Computed values

Within SOGGA, Mg7In2Ga in P3m1 is found to have a density of states within about 0.4 eV of the Fermi level of 0.344 states/eV per atom.
Within DFT (PBEsol), monoclinic Rh8IrRuV2 in C2/m is found to have a formation energy of -0.3 eV per atom.
Within r2SCAN meta-GGA, the hexagonal Ir5Cr (10-10) surface in P-62m (16.2 Å thick) (remark: doubtful: the cells may be in different spin or electronic states, so their differences needn't come from the stated change) is found to have a work function of 5.0 eV.
the tetragonal CrCuBaAs2 (100) surface in I-4m2 (6.1 Å thick) was studied in WC (remark: doubtful: the cells may differ in a second way, such as a distortion that only some of them made, so their differences needn't come from the stated change), where its spin polarisation near the Fermi level equals 78.54 %.
Within r2SCAN meta-GGA, LiAgCu16 in C2/m is found to have a formation energy of 0.0 eV per atom.
Within DFT (PBEsol), the monoclinic TiHf2C2 (001) surface in C2/m (17.6 Å thick) is found to have a surface energy of 2.2 J/m².
A neutral Ga interstitial in triclinic ordered In0.875Ga0.125Se0.75S0.25 in P1 (32 atoms per supercell, pure elements as reference) was studied in r²SCAN+D3(BJ) (remark: doubtful), where its formation energy equals 1.7 eV.
Within DFT (PBEsol), the cubic CoSeS (001) surface in P213 (5.6 Å thick) is found to have a largest spin moment on one atom of 0.813 μB.
the monoclinic MoSc5N6 (010) surface in C2/m (9.3 Å thick) was studied in r2SCAN meta-GGA, where its surface energy equals 2.7 J/m².
Within HSE06 hybrid DFT, a neutral K vacancy in CsKO in C2/m (36-atom cell, from the pure elements) (remark: doubtful: it includes the strain energy of another functional's geometry) is found to have a formation energy of 2.4 eV.
Within r2SCAN meta-GGA, the rhombohedral TiTa3C4 (11-20) surface in R-3m (6.2 Å thick) is found to have a density of states within about 0.2 eV of the Fermi level of 0.420 states/eV per atom.
Sn substituting for Pt in Ca2PtNiN in P4/mmm (1 in 6) was studied in SG4, where its substitution energy equals 0.4 eV.
A Mn-on-Cu substitution in tetragonal Al6CuTa in P4/mmm (on 1 of 4 sublattice sites) was studied in SCAN+rVV10 (remark: doubtful: it includes the strain energy of another functional's geometry), where its substitution energy equals -0.9 eV.
the tetragonal Ga4La9 (101) surface in I4/m (9.3 Å thick) was studied in HSE12s, where its density of states within about 0.2 eV of the Fermi level equals 0.937 states/eV per atom.
tolovkite (IrSbS) was studied in PET-OMAD-S (machine-learned potential), where its formation energy equals -0.5 eV per atom.
Within r2SCAN meta-GGA, a neutral Ga-on-Al antisite defect (next to 1 As and 5 P) in triclinic Al6GaP3As4 in P-1 (28 atoms per supercell, pure elements as reference) is found to have a formation energy of 0.7 eV.
A sheet of Te2Se in P63mc (4 layers) was studied in HISS+SOC, where its computed band gap equals 0.0 eV.
Within HSE06 hybrid DFT, the tetragonal VTi (001) surface in P4/nmm (6.4 Å thick) is found to have a work function of 3.3 eV.
the triclinic CuY3O6 (110) surface in P-1 (11.5 Å thick) was studied in HISS, where its computed smallest direct gap equals 2.920 eV.
A Zn-on-Mg substitution (4-fold site) in trigonal Nb6Mg3O11 in P-3m1 (on 1 of 6 sublattice sites) was studied in SevenNet-l3i5+D3(BJ) (machine-learned potential), where its substitution energy equals 2.8 eV.
Within SOGGA, a Pb-on-Si substitution (site 5 of 7) in trigonal ordered Sn0.25Ge0.3125Si0.4375 in P3m1 (on 1 of 21 sublattice sites) (remark: doubtful: it includes the strain energy of another functional's geometry) is found to have a substitution energy of 0.5 eV.
A neutral Rh vacancy (site 1 of 3) in rhombohedral Rh9La2Sr in R-3m (36-atom simulation cell) was studied in r2SCAN meta-GGA, where its mean outward shift of the defect site's first shell of neighbours equals 0.003 Å and its largest shift of a host atom equals 0.054 Å.
the tetragonal ZnLa2Ca (110) surface in P4mm (12.9 Å thick) was studied in rev-vdW-DF2, where its work function equals 2.9 eV.
Within r2SCAN meta-GGA, Rb3As2 in C2/c is found to have a shortest distance between two atoms of 2.404 Å.